* alpha-GaN(11-20) slab, t_film = 11.1 Å: PBE0@PBE electron affinity 3.32 eV [experiment: GaN (P63mc): electron affinity = 4.1 eV]
* IrSbS(100) slab (Pmn21), t_film = 3.8 Å: HSE06 electron affinity 4.45 eV
* In3GaSe4 (Cm), 2D sheet, 2 layers thick: LDA (remark: doubtful) electron affinity 4.82 eV
* CuCl (P42/ncm), 2D sheet, 4 layers thick: r²SCAN+rVV10 electron affinity 3.43 eV
* gamma-TeO2(010) slab, t_film = 5.1 Å: PBE electron affinity 2.79 eV
* Lu2S3(0001) slab (R-3c), t_film = 12.0 Å: r2SCAN electron affinity 4.82 eV
* Bi2Se3(100) slab (Pnma), t_film = 11.7 Å: PBE electron affinity 4.58 eV
* Ga2Al2SiO8(001) slab (C2/m), t_film = 14.9 Å: PBEsol electron affinity 4.87 eV